crystal & functional & remark & result \\
\hline
1L-MoO3/1L-ZnPS3 & r²SCAN+rVV10 with HSE06 band edges & unreliable, as it has next to no gap; this method failed a lab check: barrier for holes & valence band offset of ZnPS3 with respect to MoO3 2.46 eV \\
1L-HfSe2/1L-MoSeTe & r²SCAN+rVV10 with HSE06 band edges & unreliable, as it has next to no gap; this method failed a lab check: barrier for holes & valence band offset of MoSeTe with respect to HfSe2 0.802 eV \\
1L-HfSe2/1L-MoTe2 & r²SCAN+rVV10 with HSE06 band edges & this method failed a lab check: barrier for holes & valence band offset of MoTe2 with respect to HfSe2 0.716 eV \\
ZrSSe on MoSe2 & r²SCAN+rVV10 with HSE06 band edges & this method failed a lab check: barrier for holes & valence band offset of MoSe2 with respect to ZrSSe 0.657 eV \\